Compound; Space group; System; Theory; Remark; Result
ordered Hf₀.₅Zr₀.₅O₂; Pc; Y–La defect pair (YZr–LaZr), polar orthorhombic phase, Hf and Zr in alternate (001) planes, charge -1, spin 1/2, about C1 symmetry, nucleus: Hf with 7 O at 2.03 to 2.29 Å, 4.04 Å from the atom with the most spin; PBEsol on HSE06 geometries; "this charge is never the stable one; the isotropic part lacks core polarization"; "¹⁷⁷Hf isotropic hyperfine parameter a_iso 13.4 MHz; axial part (A∥ − A_iso)/2 of the ¹⁷⁷Hf hyperfine tensor 5.10 MHz"
missing O atom near the interface of a SiO₂ film on Si(110); -; 0.7 Å into the amorphous SiO2 from interface 1, total charge 0, reaction: Si-Si + H2 → Si-H + H-Si; RPBE; "one path at one site in one model; may include a change elsewhere in the stack; not checked against measurements"; "energy of the reaction-path starting point relative to the neutral site and H₂ at infinite separation 0.67 eV; apparent activation energy relative to the separated neutral site and gas-phase H₂ 2.19 eV; energy of the final state with respect to the neutral site plus free H₂ 0.03 eV"
dititanium nitride (Ti₂N); P4₂/mnm; (101) facet, anti-rutile-type structure, 15.5 Å slab, relaxed in the 1×1 cell, cut between atomic planes 1.05 Å apart, with Ti outermost on both sides, for the N atom 0.53 Å below the outermost atom; r2SCAN; r2SCAN probably overstates the clean faces' magnetism; "outward relaxation relative to the bulk-terminated position 0.04 Å; in-plane shift Δr∥ from the bulk lattice site 0.08 Å; net Bader charge -1.87 e; minimum N-Ti distance 2.009 Å; atomic magnetic moment 0.06 μB"
amorphous GaZnO_x (Ga/Zn = 1/1); -; "Zn atom (neighbours O at 1.93, 1.98, 2.05 and 2.12 Å; nearest metal Zn at 2.60 Å; 4.77 Å from the defect) at an O vacancy holding one H (charge 0; as H on metal; the missing O was bonded to 1 Ga and 2 Zn; nearest metals Ga at 1.7 Å, Zn at 2.0 Å, Zn at 2.1 Å, Ga at 2.9 Å and Zn at 3.3 Å)"; HSE06 on r²SCAN geometries; "a learned potential made the glass; it may ionize in a larger cell; this form is never the stable one in HSE06"; "s-channel spin population in the atom's projector augmented-wave sphere 0.004 electrons; l = 1 projected spin population in the atom's PAW augmentation sphere 0.002 electrons; d-projected spin population within the atomic PAW sphere 0.000 electrons"
reaction 1/3 [CuCl]3(g) + 1/2 CH3CH(CH3)OH(g) → Cu(s) + 1/2 CH3C(CH3)O(g) + HCl(g); -; -; optB88-vdW//rev-vdW-DF2; this method missed its lab check, putting depositions too far uphill; "electronic energy of reaction 0.17 eV; reaction free energy ΔG(T = 200 °C, pi = 1 bar for each gas) -0.36 eV; reaction free energy ΔG(T = 300 °C, pi = 1 bar for each gas) -0.45 eV; reaction free energy ΔG(T = 400 °C, pi = 1 bar for each gas) -0.54 eV"
Al1 Ir1; Pm-3m; bound He–vacancy pair, with the vacancy on the Ir site,; r²SCAN+rVV10 on rescaled r²SCAN geometries; "not checked against measurements; the real crystal is probably full of vacancies, unlike this ideal one"; "log₁₀(N_vac/N_host) for a trapped He fraction of 0.5 at T = 100 °C -58.8; log₁₀(N_vac/N_host) for a trapped He fraction of 0.5 at T = 400 °C -32.4; log₁₀(N_vac/N_host) for a trapped He fraction of 0.5 at T = 800 °C -20.2"
rhodium (Rh); Fm-3m; (111) cleavage with Sc replacing Rh atoms at the fracture plane, 4.0 Sc per nm² or 1 per 4 primitive cells of the plane, neutral cell, cut between atomic planes 2.19 Å apart; r²SCAN+rVV10 on r²SCAN geometries; "not checked against measurements; r2SCAN probably overstates the clean faces' magnetism"; relaxed cleavage energy (sum over both faces) 5.11 J m-2
4-atom zinc cluster adsorbed on the α-cristobalite SiO₂(101) surface bearing 2.4 trimethylsiloxy and 2.4 OH groups per nm²; -; lowest form found, unreacted with the surface; rev-vdW-DF2; "the same calculation in r2SCAN+rVV10 missed its lab check; an atom lies within the surface; includes the cost of raising sunken adatoms to the surface"; average adatom–adatom binding energy per atom of the cluster, isolated-adatom reference (positive = attractive) 0.07 eV
carbon (C); Fd-3m; Mg–Al defect pair (MgC–AlC), charge +1, spin 1, about C3v symmetry, nucleus: C with 4 C at 1.53 to 1.54 Å, 2.39 Å from the atom with the most spin, mean of 6 alike; r²SCAN on HSE06 geometries; in a test radical the isotropic part was over 25% off the all-electron value; "¹³C isotropic hyperfine parameter a_iso 12.2 MHz; ¹³C anisotropic hyperfine parameter b (A∥ = a + 2b) 2.46 MHz"
Si-terminated CoSi₂(111)/Ta-terminated TaN(0001) (WC type) coincidence interface with Mn on the Co site; -; one solute atom per 0.86 nm², matched at 7:12 surface cells, rotated by 10.9°, TaN strained by -2.2% and -2.2%; r2SCAN; "this method missed its lab check; an idealized interface, with no sites tried inside the TaN; the conductor would break within itself first"; "solute-induced change in the work of separation per solute atom in the Rice-Wang model, solute on the CoSi₂ side after fracture (negative = embrittling) 0.29 eV; segregation-induced change in W_sep per unit area (solute staying on the CoSi₂ fracture surface) 0.05 J m-2"
bare (110) face of InAs; -; "C atom (in C3H9Si; bonded to 3 H and Si; one of 3 alike) of the adsorbed product of the step SiMe3(NMe2) → SiMe3* + NMe2*, coverage 0.64 per nm²"; r²SCAN+rVV10; the product may have lower forms; "C–H bond length 1.09 Å; C–Si bond length 1.87 Å; height z (z = 0 at the top heavy atom of the adsorbate-free surface) 2.1 Å"
a CuInP2S6-type monolayer of CuSbP2Se6; -; uniform polarization reversal at fixed lattice; LDA; not checked against measurements; switching barrier 27.84 meV per 10-atom cell